Calculated properties

Within PET-MAD-S 1.6 (machine-learned potential), monoclinic AuRb₂CsC₄N₄ [Cc] is found to have a volume of 23.5 Å³ per atom.
trigonal SnCdF₆ [P312] (cell parameters taken from MgSnF₆) was studied in vdW-DF2, where its computed smallest direct gap equals 3.820 eV.
Within DFT-PBEsol, CoMn3B2 [Fmm2] (remark: without LO-TO splitting) is found to have a highest zone-center phonon frequency of 609 cm⁻¹.
monoclinic Pt₂SSe₃ [Cm] (pressurized to 6 GPa) was studied in HSE06+D3(BJ), where its computed band gap equals 0.00 eV.
Tl2Ga2S3Te [P3m1] (at 1 GPa) was studied in HSE06+D3(BJ), where its computed smallest direct gap equals 0.422 eV.
Within DFT-HSE06, rhombohedral Ga₂In₂P₃As [R3m] is found to have a volume of 23.7 Å³ per atom.
Within PBEsol+D3, cubic MgO₂ ((001) biaxial strain, ε = -4.5%) is found to have an energy relative to the unstrained cell of 38.14 meV/atom and a mean in-plane stress, positive in tension of -15.20 GPa.
CaPtAl2 [R3m] was studied in DFT-r2SCAN, where its resistivity from phonons at 300 K (in the basal plane) equals 11.71 μΩ cm, its resistivity from phonons at 300 K (along c) equals 25.97 μΩ cm, its electron-phonon coupling constant λ equals 0.391 and its electrons' mean free path at 300 K equals 10.87 nm.
Within DFT-PBEsol, tetragonal AgKH₂F₄ [I422] is found to have a mean electron effective mass of 0.54 electron masses.
BeCdSnSiP4 [I-4] was studied in r2SCAN+D3(BJ), where its hole mass (harmonic mean over directions) equals 0.263 m_e, its highest zone-centre vibration of the computed cell equals 516.8 cm⁻¹ and its energy of mixing from BeCdSn2P4 and BeCdSi2P4 in the I-4 structure equals 31.09 meV/atom.
Within DFT-r2SCAN, orthorhombic perovskite NbKO₃ ((010) biaxial strain, ε = -1.6%) is found to have a lattice constant a of 3.902 Å, a lattice constant b of 5.772 Å, a lattice constant c of 5.650 Å, a density of 4.697 g/cm³, a mean distance to the nearest neighbour of 2.054 Å and a shortest distance from O to its first shell of neighbours of 1.875 Å. Measurements on NbKO3 (perovskite, Amm2) find a = 4.007 Å (on the paper's own axes). Measurements on unstrained NbKO3 (orthorhombic, Amm2) find a density of 4.617 g/cm³.
Within RPA@r2SCAN, Ta5W [P4/mmm] is found to have a formation energy of -0.02 eV per atom.